HSE06 gives Al on Zr's site next to F on O's site in HfZrO4 (Pc) (polar orthorhombic phase, Hf and Zr in alternate (001) planes, charge -1, spin 1/2, on the O site with 1 Hf and 2 Zr at a mean 2.11 Å, about C1 symmetry, nucleus: Zr with 7 O at 2.06 to 2.29 Å, 3.49 Å from the atom with the most spin) (remark: hardly checked against measurements for such a metal; the orbital term is left out, and may be large; the isotropic part lacks core polarization) a Zr-91 spin-dipolar hyperfine constant A$_{dip}$ (A∥ = A$_{iso}$ + 2A_dip) of -1.75 MHz.
DD-PBE0 on HSE06 geometries gives a pair made of zirconium substituting for aluminum and carbon substituting for oxygen in α-aluminium oxide (R-3c) (charge 0, spin 1/2, about C1 symmetry, nucleus: Zr with 5 O at 2.00 to 2.18 Å and 1 C at 2.04 Å, part of the defect, 2.04 Å from the atom with the most spin) (remark: the isotropic part lacks core polarization) a Zr-91 spin-dipolar hyperfine constant A$_{dip}$ (A∥ = A$_{iso}$ + 2A_dip) of -23.7 MHz.
HSE06 predicts that a pair made of nitrogen substituting for oxygen and nitrogen substituting for oxygen in monoclinic zirconium oxide (charge +2, spin 1, on the O site with 3 Zr at a mean 2.09 Å and the O site with 3 Zr at a mean 2.09 Å, about C1 symmetry, nucleus: Zr with 5 O at 2.03 to 2.17 Å and 2 N at 2.23 to 2.38 Å, 2.23 Å from the atom with the most spin) (remark: the ground state is unsure; the isotropic part lacks core polarization) has a Zr-91 spin-dipolar hyperfine constant A$_{dip}$ (A∥ = A$_{iso}$ + 2A_dip) of -5.08 MHz.
DD-PBE0 on HSE06 geometries predicts that lanthanum substituting for zirconium in zircon-type ZrSiO$_{4}$ (charge +1, spin 1, about C1 symmetry, nucleus: Zr with 8 O at 2.05 to 2.31 Å, 2.11 Å from the atom with the most spin) (remark: the defect's images may have set the spin's place; the isotropic part lacks core polarization) has a Zr-91 spin-dipolar hyperfine constant A$_{dip}$ (A∥ = A$_{iso}$ + 2A_dip) of 0.23 MHz.
PBEsol on HSE06 geometries predicts that a substitutional zirconium dopant in cubic diamond (carbon) (charge +1, spin 1/2, about Cs symmetry, nucleus: Zr with 12 C at 1.90 to 2.65 Å, part of the defect, 1.9 Å from the atom with the most spin) (remark: the isotropic part lacks core polarization) has a Zr-91 spin-dipolar hyperfine constant A$_{dip}$ (A∥ = A$_{iso}$ + 2A_dip) of -21.4 MHz.
HSE06 predicts that zirconium substituting for lanthanum in hexagonal lanthanum(III) oxide (P-3m1) (charge 0, spin 1/2, about Cs symmetry, nucleus: Zr with 5 O at 2.06 to 2.17 Å, part of the defect and with the most spin) (remark: hardly checked against measurements for such a metal; this charge is never the stable one; the orbital term is left out, and may be large; the isotropic part lacks core polarization) has a Zr-91 spin-dipolar hyperfine constant A$_{dip}$ (A∥ = A$_{iso}$ + 2A_dip) of -6.95 MHz.
PBEsol on HSE06 geometries gives a pair made of zirconium substituting for hafnium and nitrogen substituting for oxygen in monoclinic hafnium dioxide (charge 0, spin 1/2, on the O site with 3 Hf at a mean 2.08 Å, about C1 symmetry, nucleus: Zr with 6 O at 2.04 to 2.25 Å and 1 N at 2.19 Å, part of the defect, 2.19 Å from the atom with the most spin) (remark: this charge is never the stable one; the isotropic part lacks core polarization) a Zr-91 spin-dipolar hyperfine constant A$_{dip}$ (A∥ = A$_{iso}$ + 2A_dip) of 0.41 MHz.